Within r²SCAN, Sb in place of Ge or Si at the interface of Si on Si0.75Ge0.25(001) (1.66×10¹⁴ per cm²) (remark: the alloy is an ordered stand-in) is found to have an energy of segregation to the interface from within Si₀.₇₅Ge₀.₂₅ of 0.00 eV, a solute segregation energy ΔE_seg referenced to a bulk-like site in Si of -0.01 eV and a partitioning energy (bulk Si minus bulk Si₀.₇₅Ge₀.₂₅) of 0.01 eV.
interstitial F at the NiSi₂(110)/Si(110) interface (0.8×10¹⁴ cm⁻²) was studied in r²SCAN (remark: another sort of site lies lower; an idealized interface; this method failed its lab check), where its solute segregation energy ΔE_seg referenced to a bulk-like site in Si equals -0.61 eV, its energy of segregation to the interface from within NiSi₂ equals -1.74 eV and its change in electron barrier height upon doping equals -0.07 eV.
Within r²SCAN, As in place of Si at the interface of IrSi(001) on Si(111) (1.3×10¹⁴ per cm²) (remark: the contact is strongly strained; an idealized interface; this method failed its lab check) is found to have a solute segregation energy ΔE_seg referenced to a bulk-like site in Si of -0.66 eV, an energy of segregation to the interface from within IrSi of -0.95 eV and a transfer energy from bulk Si to bulk IrSi of 0.29 eV.
C49-TiSi₂(010)/Si(001):P_Si, interface site (1.69×10¹⁴ cm⁻²) was studied in HSE (remark: the contact is strongly strained; the reference site may not be converged; an idealized interface; the same calculation in r2SCAN failed its lab check), where its solute segregation energy ΔE_seg referenced to a bulk-like site in Si equals -1.73 eV, its segregation energy referenced to the C49-TiSi₂ interior (negative favours the interface) equals -1.06 eV and its transfer energy of the impurity from bulk Si to bulk C49-TiSi₂ equals -0.67 eV.
interstitial Na at the interface between SiO₂ and Si(110), modelled as graded (1.59×10¹⁴ cm⁻²) was studied in r²SCAN (remark: an idealized interface; this method failed its lab check), where its solute segregation energy ΔE_seg referenced to a bulk-like site in Si equals -2.37 eV.
Within r²SCAN, substitutional Pt on the Au site at the Au(001)/InP(001) interface (0.72×10¹⁴ cm⁻²) (remark: an idealized interface; this method failed its lab check on Si and Ge) is found to have a solute segregation energy ΔE_seg referenced to a bulk-like site in Au of -0.17 eV and a change in electron barrier height upon doping of 0.02 eV.
(001)-oriented TiSi contact on (111)-oriented silicon, with boron substituted for silicon at the interface (1.95×10¹⁴ cm⁻²) was studied in r²SCAN (remark: another sort of site lies lower; the contact is strongly strained; the reference site may not be converged; a lone dopant may differ; an idealized interface; this method failed its lab check), where its solute segregation energy ΔE_seg referenced to a bulk-like site in Si equals -0.70 eV, its energy of segregation to the interface from within TiSi equals -0.73 eV and its transfer energy from bulk Si to bulk TiSi equals 0.03 eV.
Se in place of Si at the interface of WSi2(110) on Si(001) (1.12×10¹⁴ per cm²) was studied in HSE (remark: the reference site may not be converged; an idealized interface; the same calculation in r2SCAN failed its lab check), where its solute segregation energy ΔE_seg referenced to a bulk-like site in Si equals -2.02 eV, its energy of segregation to the interface from within WSi₂ equals -2.80 eV and its transfer energy from bulk Si to bulk WSi₂ equals 0.77 eV.
Within r²SCAN, the Si-on-Si₀.₇₅Ge₀.₂₅(001) heterojunction with C incorporated on an interfacial Ge or Si lattice site (1.66×10¹⁴ cm⁻²) (remark: the alloy is an ordered stand-in) is found to have an energy of segregation to the interface from within Si₀.₇₅Ge₀.₂₅ of -0.09 eV, a solute segregation energy ΔE_seg referenced to a bulk-like site in Si of -0.04 eV, a partitioning energy (bulk Si minus bulk Si₀.₇₅Ge₀.₂₅) of -0.05 eV and a band offset shift (Si − Si₀.₇₅Ge₀.₂₅) of 0.01 eV.
Within HSE, Cl as an interstitial at the interface of C49-TiSi2(021) on Si(110) (1.19×10¹⁴ per cm²) (remark: another sort of site lies lower; the contact is strongly strained; an idealized interface; the same calculation in r2SCAN failed its lab check) is found to have a solute segregation energy ΔE_seg referenced to a bulk-like site in Si of -3.74 eV, a segregation energy referenced to the C49-TiSi₂ interior (negative favours the interface) of -6.24 eV and a transfer energy of the impurity from bulk Si to bulk C49-TiSi₂ of 2.51 eV.
Cd replacing Al, Ga or In at the interface of In₀.₅Al₀.₅As grown on (001) In₀.₅Ga₀.₅As (0.72×10¹⁴ cm⁻²) was studied in r²SCAN, where its energy of segregation to the interface from within In₀.₅Ga₀.₅As equals 0.04 eV and its energy of segregation to the interface from within In₀.₅Al₀.₅As equals -0.14 eV.
(101)-oriented NiGe contact on (111)-oriented germanium, with phosphorus substituted for germanium at the interface (0.9×10¹⁴ cm⁻²) was studied in r²SCAN (remark: the reference site may not be converged; an idealized interface; this method failed its lab check), where its solute segregation energy ΔE_seg referenced to a bulk-like site in Ge equals -1.21 eV and its energy of segregation to the interface from within NiGe equals -0.15 eV.